formula  symmetry  method  result
orthorhombic Pt2Ni  Cmmm, orthorhombic  EAM (force field)  atomic volume 13.5 Å3/atom
trigonal Pb3Si5C6Ge2  P3m1, trigonal  rev-vdW-DF2  E_f 0.54 eV/atom
Cd5Se4Te  R3m  SevenNet-0 (machine-learned potential)  bulk modulus 42 GPa
tetragonal In4Y6CdMg  P4/mmm, tetragonal  r2SCAN  E_f -0.52 eV/atom